Simulation summary

- B₃Si (space group C2/m), substitutional Hg on the B site (HgB) (site 4 of 4), 1-in-48 replacement: PET-OMat-S (machine-learned potential) substitution energy 5.73 eV
- GeSi₂Sn (space group P3m1), substitutional Mg on the Sn site (MgSn) (next to 3 Ge and 1 Si), 1-in-12 replacement: HSE06 (remark: doubtful: it includes the strain energy of another functional's geometry) substitution energy 0.96 eV
- rocksalt hafnium carbide (space group Fm-3m), substitutional Pd on the Hf site (PdHf), 1-in-16 replacement: optPBE-vdW substitution energy 5.37 eV
- H₄O₄P₂Zn (space group Pmma), substitutional Cl on the O site (ClO) (2-fold site), 1-in-16 replacement: r2SCAN+D3(BJ) substitution energy 4.46 eV
- LuO₂ (space group C2/m), substitutional Sc on the Lu site (ScLu), 1-in-8 replacement: PBEsol substitution energy 0.18 eV
- In₆YZn (space group P4/mmm), substitutional Sn on the In site (SnIn) (site 1 of 2), 1-in-24 replacement: r2SCAN+SOC (remark: doubtful: it includes the strain energy of another functional's geometry) substitution energy 0.10 eV
- GeSc₂Te (space group R-3m), substitutional As on the Te site (AsTe), 1-in-7 replacement: AM05 (remark: doubtful: it includes the strain energy of another functional's geometry) substitution energy 0.32 eV
- CdTe₆Zn₅ (space group P-4m2), substitutional Ga on the Zn site (GaZn) (site 3 of 3), 1-in-10 replacement: HSE06 (remark: doubtful: it includes the strain energy of another functional's geometry) substitution energy 1.44 eV
- CrMnAs (space group P4/nmm), Zn substituting for Mn, 1 in 8: PBEsol substitution energy 0.61 eV
- MoNiP (space group Pnma), Cr substituting for Mo, 1 in 8: MACE-MPA-0 (machine-learned potential) substitution energy 0.18 eV
- β-MoSi2 (space group P6222), Hf substituting for Mo, 1 in 9: BEEF-vdW substitution energy 0.31 eV
- titanium monosilicide (space group Cmmm), substitutional Zr on the Ti site (ZrTi), 1-in-16 replacement: rev-vdW-DF2 (remark: doubtful: it includes the strain energy of another functional's geometry) substitution energy 0.11 eV